| Formula | Space group | System | Theory | Remark | Result |
|---|---|---|---|---|---|
| Cu3Al | Pmmn, No. 59 | - | rev-vdW-DF2 | - | density of states within about 0.4 eV of the Fermi level 0.305 states/eV per atom |
| Hf3Ti3Au2 | Pmmm, No. 47 | superlattice with a 1 + 1 repeat | PET-OMat-S (machine-learned potential) | - | shear modulus (Hill average) 49.30 GPa; Young's modulus (Hill average) 129.9 GPa; Poisson's ratio (Hill average) 0.317; longitudinal speed of sound in a polycrystal 3.976 km/s; transverse speed of sound in a polycrystal 2.057 km/s; elastic Debye temperature 256.4 K |
| Sc2TaNbN4 | R3m, No. 160 | superlattice with a 1 + 1 repeat | TPSS | - | density of states within about 0.4 eV of the Fermi level 0.087 states/eV per atom |
| CaCuAuSn2 | P2/m, No. 10 | superlattice with a 1 + 1 repeat | HSE12s | - | computed band gap 0.00 eV |
| CaMg2Se3 | P-3m1 | - | HSE06 | - | computed band gap 3.23 eV |
| Cd2Ti4SiC | P2/c, No. 13 | superlattice with a 2 + 2 repeat | r2SCAN | - | reflectance at 589 nm 49.94 %; refractive index at 589 nm 2.989; extinction coefficient at 589 nm 2.824; refractive index at 193 nm 1.198; extinction coefficient at 193 nm 2.268 |
| Cd2SiGeN4 | I-4 | 1 + 1 superlattice | PET-OMAD-S (machine-learned potential) | - | formation energy -0.39 eV per atom |
| KNaCu2Se2 | P-3m1, No. 164 | - | r2SCAN | - | computed band gap 0.54 eV |
| VCr2 | Fd-3m | - | r2SCAN | - | density 7.000 g/cm³; mean distance to the nearest neighbour 2.486 Å; lattice constant a 6.649 Å; mean distance from V to its 16 nearest neighbours 2.787 Å |
| Ca2ZnCdP2 | Cm | 1 + 1 superlattice | PBEsol | - | electron effective mass 0.37 electron masses |
| Nb5V5Cr2 | Pmmm, No. 47 | superlattice with a 1 + 1 repeat | optPBE-vdW | doubtful: it includes the strain energy of another functional's geometry | formation energy 0.08 eV per atom |
| Mo2AsP | Pmm2 | 3 + 3 superlattice | r2SCAN | - | formation energy -0.48 eV per atom |
| Hf6PtPd | Pm-3, No. 200 | - | r2SCAN | - | volume 19.6 Å³ per atom |
| Pt10SnPb | Pmma | 2 + 2 superlattice | PBEsol | - | formation energy -0.11 eV per atom |
| NbZn2Tl | P4/mmm, No. 123 | - | RPA@r2SCAN | - | formation energy 0.05 eV per atom |
| Ba3STeSe | P2/m | 1 + 1 superlattice | SOGGA11-X | - | computed band gap 4.14 eV |